DFT results

asymmetric CSL boundary of fcc Cu with an C interstitial, Σ75, 52.2°, (3 -4 0)/(2 -11 10), site ranked 50 of 70 from the most stable by a learned potential, 1.04 solute atoms per nm²; r²SCAN + Landauer transport (remark: this method missed its lab check on pure metals' clean boundaries); added area-specific resistance vs. the undoped boundary 0.105 fΩ m²; RA 0.301 fΩ m²; average probability of electron reflection 26.0 %; Landauer–Büttiker conductance per unit area 0.8640 ×10¹⁵ S/m²
O at the (221)[1-10] Σ9 STGB of bcc Mo, interstitial, 1.12 solute atoms per nm²; LAK + Landauer transport (remark: the same calculation in r2SCAN missed its lab check on pure metals' clean boundaries; may not be converged); added area-specific resistance vs. the undoped boundary 0.018 fΩ m²; RA 0.962 fΩ m²; average probability of electron reflection 52.6 %; Landauer–Büttiker conductance per unit area 0.5462 ×10¹⁵ S/m²
symmetric (101)[010] tilt GB in CuAl2 (θ phase) decorated with F interstitials, 4.34 solute atoms per nm²; PBEsol + Landauer transport (remark: the same calculation in r2SCAN missed its lab check on pure metals' clean boundaries; a lower structure of the clean boundary exists; the solute changed the boundary's structure; may not be converged); added area-specific resistance vs. the undoped boundary 0.367 fΩ m²; RA 1.00 fΩ m²; average probability of electron reflection 50.4 %; Landauer–Büttiker conductance per unit area 0.5018 ×10¹⁵ S/m²
fcc Rh Σ9 (221)[1-10] symmetrical tilt grain boundary containing Cu, substituting for Rh, 4.62 solute atoms per nm²; PBEsol + Landauer transport (remark: the same calculation in r2SCAN missed its lab check on pure metals' clean boundaries; may not be converged); added area-specific resistance vs. the undoped boundary 0.156 fΩ m²; RA 0.563 fΩ m²; average probability of electron reflection 55.8 %; Landauer–Büttiker conductance per unit area 0.9912 ×10¹⁵ S/m²